Calculated properties

formula	symmetry	system	functional	result	measured
PtCu<sub>3</sub>Al<sub>6</sub> intermetallic	P3m1	-	SevenNet-0 (machine-learned potential)	elastic constant C44 20.65 GPa; Poisson's ratio (Hill average) 0.415; longitudinal speed of sound in a polycrystal 4.939 km/s; transverse speed of sound in a polycrystal 1.885 km/s; elastic Debye temperature 256.4 K	-
SrPdPO6	P312	-	hybrid DFT (HSE06)	elastic constant C44 42.70 GPa; Poisson's ratio (Hill average) 0.306; longitudinal speed of sound in a polycrystal 6.451 km/s; transverse speed of sound in a polycrystal 3.409 km/s; elastic Debye temperature 491.3 K	-
V<sub>5</sub>C<sub>4</sub>N	R-3m	-	PET-OMat-S (machine-learned potential)	elastic constant C44 181.4 GPa; Poisson's ratio (Hill average) 0.230; longitudinal speed of sound in a polycrystal 9.486 km/s; transverse speed of sound in a polycrystal 5.620 km/s; elastic Debye temperature 892.1 K	-
LaIrH<sub>6</sub> (lanthanum iridium hydride)	R-3m	-	PET-OMat-S (machine-learned potential)	elastic constant C44 25.63 GPa; highest zone-centre vibration of the computed cell 2097 cm⁻¹; Poisson's ratio (Hill average) 0.270; longitudinal speed of sound in a polycrystal 3.896 km/s; transverse speed of sound in a polycrystal 2.187 km/s; elastic Debye temperature 343.1 K	-
Ca5Tl4Sn	P4/mmm	-	MACE-MPA-0 (machine-learned potential)	elastic constant C44 22.95 GPa; Poisson's ratio (Hill average) 0.247; longitudinal speed of sound in a polycrystal 2.892 km/s; transverse speed of sound in a polycrystal 1.677 km/s; elastic Debye temperature 179.5 K	-
RbAgC<sub>2</sub> (rubidium silver carbide)	P4/mmm	-	PET-MAD-S 1.6+D3(BJ) (machine-learned potential)	elastic constant C44 2.07 GPa; Poisson's ratio (Hill average) 0.301	-
Hf<sub>2</sub>Zr<sub>2</sub>Al<sub>3</sub> intermetallic	P6/mmm	-	MACE-MPA-0 (machine-learned potential)	elastic constant C44 40.03 GPa; Poisson's ratio (Hill average) 0.298; longitudinal speed of sound in a polycrystal 4.855 km/s; transverse speed of sound in a polycrystal 2.604 km/s; elastic Debye temperature 322.2 K	-
MgY2Ni4Si3	P-4m2	-	PET-OMat-S (machine-learned potential)	elastic constant C44 56.11 GPa; Poisson's ratio (Hill average) 0.336; longitudinal speed of sound in a polycrystal 5.698 km/s; transverse speed of sound in a polycrystal 2.832 km/s; elastic Debye temperature 379.0 K	-
CsCl-type ThBi	-	-	r2SCAN+SOC	elastic constant C44 30.25 GPa; Poisson's ratio (Hill average) 0.339; longitudinal speed of sound in a polycrystal 3.086 km/s; transverse speed of sound in a polycrystal 1.523 km/s; elastic Debye temperature 163.0 K	-
Co7RhNi2	P3m1	-	SevenNet-l3i5 (machine-learned potential)	elastic constant C44 58.35 GPa; Poisson's ratio (Hill average) 0.348; longitudinal speed of sound in a polycrystal 5.662 km/s; transverse speed of sound in a polycrystal 2.732 km/s; elastic Debye temperature 407.2 K	-
6H-carborundum	-	-	MACE-MPA-0 (machine-learned potential)	elastic constant C44 136.7 GPa; Poisson's ratio (Hill average) 0.203; Vickers hardness (empirical estimate) 24.39 GPa; longitudinal speed of sound in a polycrystal 11.73 km/s; transverse speed of sound in a polycrystal 7.159 km/s; elastic Debye temperature 1073 K	C44 = 168 GPa (6H, 300 K, ultrasonic resonance), Poisson's ratio = 0.16 (α (mainly 6H), ceramic, hot-pressed, Al-based sintering aid, ultrasonic wave speeds), Knoop hardness = 2480 kgf/mm², or 24.32 GPa (6H), longitudinal speed of sound = 13260 m/s (6H, 300 K), Debye temperature = 1200 K (6H, 300 K); SiC (phase not stated): transverse speed of sound = 7.52 km/s (ceramic, 293 K, sintered)
MgPt8	I4/mmm	-	MACE-MPA-0 (machine-learned potential)	elastic constant C44 93.31 GPa; Poisson's ratio (Hill average) 0.355; longitudinal speed of sound in a polycrystal 4.091 km/s; transverse speed of sound in a polycrystal 1.937 km/s; elastic Debye temperature 260.1 K	-
CaFeSb<sub>2</sub>O<sub>6</sub>	R3	-	PET-OMat-S (machine-learned potential)	elastic constant C44 43.06 GPa; Poisson's ratio (Hill average) 0.284; longitudinal speed of sound in a polycrystal 4.761 km/s; transverse speed of sound in a polycrystal 2.614 km/s; elastic Debye temperature 360.3 K	-
Be<sub>3</sub>Zn<sub>3</sub>Se<sub>4</sub>Te<sub>2</sub>	P3m1	-	SevenNet-0 (machine-learned potential)	elastic constant C44 19.10 GPa; Poisson's ratio (Hill average) 0.339; longitudinal speed of sound in a polycrystal 4.309 km/s; transverse speed of sound in a polycrystal 2.126 km/s; elastic Debye temperature 252.6 K	-
MnCoGa intermetallic	I4mm	-	PET-OMat-S (machine-learned potential)	elastic constant C44 83.03 GPa; Poisson's ratio (Hill average) 0.326	-
In<sub>4</sub>B<sub>2</sub>Sb<sub>3</sub>As<sub>3</sub>	P-4m2	-	PET-MAD-S 1.6 (machine-learned potential)	elastic constant C44 35.29 GPa; Poisson's ratio (Hill average) 0.304; Vickers hardness (empirical estimate) 4.277 GPa; longitudinal speed of sound in a polycrystal 4.162 km/s; transverse speed of sound in a polycrystal 2.210 km/s; elastic Debye temperature 249.6 K	-
PdCoPt<sub>2</sub> intermetallic	P4/mmm	-	EAM (force field)	elastic constant C44 104.5 GPa; Poisson's ratio (Hill average) 0.371; longitudinal speed of sound in a polycrystal 4.737 km/s; transverse speed of sound in a polycrystal 2.146 km/s; elastic Debye temperature 299.8 K	-
Ga<sub>4</sub>GeSb<sub>2</sub>Se	I-42m	-	DFT-PBEsol	elastic constant C44 38.53 GPa; Poisson's ratio (Hill average) 0.259; longitudinal speed of sound in a polycrystal 4.188 km/s; transverse speed of sound in a polycrystal 2.388 km/s; elastic Debye temperature 266.4 K	-
CaPbSeS	P4mm	-	SevenNet-0 (machine-learned potential)	elastic constant C44 16.56 GPa; Poisson's ratio (Hill average) 0.289; longitudinal speed of sound in a polycrystal 3.847 km/s; transverse speed of sound in a polycrystal 2.094 km/s; elastic Debye temperature 232.1 K	-
In<sub>2</sub>PSb	P-4m2	-	MACE-MPA-0 (machine-learned potential)	elastic constant C44 9.04 GPa; Poisson's ratio (Hill average) 0.395; longitudinal speed of sound in a polycrystal 3.283 km/s; transverse speed of sound in a polycrystal 1.367 km/s; elastic Debye temperature 157.1 K	-
BaTaIrO6	P312	-	DFT-PBEsol	elastic constant C44 32.21 GPa; largest spin moment on one atom 1.108 μB; Poisson's ratio (Hill average) 0.340; longitudinal speed of sound in a polycrystal 4.402 km/s; transverse speed of sound in a polycrystal 2.165 km/s; elastic Debye temperature 291.2 K	-
ScHfNi4Al2	P-6m2	-	SevenNet-l3i5 (machine-learned potential)	elastic constant C44 46.76 GPa; Poisson's ratio (Hill average) 0.352; longitudinal speed of sound in a polycrystal 5.425 km/s; transverse speed of sound in a polycrystal 2.592 km/s; elastic Debye temperature 355.6 K	-
CdBe4SSe4	R3m	-	PET-OMat-S (machine-learned potential)	elastic constant C44 31.98 GPa; Poisson's ratio (Hill average) 0.256; longitudinal speed of sound in a polycrystal 5.152 km/s; transverse speed of sound in a polycrystal 2.950 km/s; elastic Debye temperature 366.4 K	-
Cd<sub>6</sub>Hg<sub>2</sub>Se<sub>5</sub>Te<sub>3</sub>	P3m1	-	PET-OMAD-S (machine-learned potential)	elastic constant C44 11.35 GPa; Poisson's ratio (Hill average) 0.366; longitudinal speed of sound in a polycrystal 3.184 km/s; transverse speed of sound in a polycrystal 1.463 km/s; elastic Debye temperature 157.1 K	-
U<sub>2</sub>Rh<sub>2</sub>Ga intermetallic	P4/mbm	-	PET-OMat-S (machine-learned potential)	elastic constant C44 38.07 GPa; Poisson's ratio (Hill average) 0.398; longitudinal speed of sound in a polycrystal 3.607 km/s; transverse speed of sound in a polycrystal 1.484 km/s; elastic Debye temperature 185.1 K	-
WV3C2N2	P-6m2	-	PET-OMat-S (machine-learned potential)	elastic constant C44 173.9 GPa; Poisson's ratio (Hill average) 0.257; longitudinal speed of sound in a polycrystal 8.041 km/s; transverse speed of sound in a polycrystal 4.598 km/s; elastic Debye temperature 719.8 K	-
CaHfS<sub>3</sub> (calcium hafnium sulfide)	R-3	-	MACE-MPA-0 (machine-learned potential)	elastic constant C44 25.05 GPa; Poisson's ratio (Hill average) 0.322; longitudinal speed of sound in a polycrystal 4.600 km/s; transverse speed of sound in a polycrystal 2.357 km/s; elastic Debye temperature 272.9 K	-
Hf6RhIn2	P-62m	-	SevenNet-0 (machine-learned potential)	elastic constant C44 25.13 GPa; Poisson's ratio (Hill average) 0.429; longitudinal speed of sound in a polycrystal 3.171 km/s; transverse speed of sound in a polycrystal 1.118 km/s; elastic Debye temperature 136.2 K	-
La2Rh3Cd	R-3m	on the lattice of La2Rh3Zn	PET-MAD-S 1.6 (machine-learned potential)	elastic constant C44 44.97 GPa; Poisson's ratio (Hill average) 0.352; longitudinal speed of sound in a polycrystal 4.482 km/s; transverse speed of sound in a polycrystal 2.140 km/s; elastic Debye temperature 269.0 K	-
TaW<sub>2</sub>Mo<sub>13</sub> intermetallic	P4/mmm	-	DFT-PBEsol	elastic constant C44 113.4 GPa; Poisson's ratio (Hill average) 0.302; longitudinal speed of sound in a polycrystal 6.152 km/s; transverse speed of sound in a polycrystal 3.276 km/s; elastic Debye temperature 437.3 K	-
MnV intermetallic	Pm-3m	-	DFT-PBEsol	elastic constant C44 94.62 GPa; Poisson's ratio (Hill average) 0.292; longitudinal speed of sound in a polycrystal 7.528 km/s; transverse speed of sound in a polycrystal 4.083 km/s; elastic Debye temperature 602.3 K	-
Ta3VCrN5	R3m	-	PET-OMat-S (machine-learned potential)	elastic constant C44 97.91 GPa; Poisson's ratio (Hill average) 0.355; longitudinal speed of sound in a polycrystal 5.634 km/s; transverse speed of sound in a polycrystal 2.673 km/s; elastic Debye temperature 415.0 K	-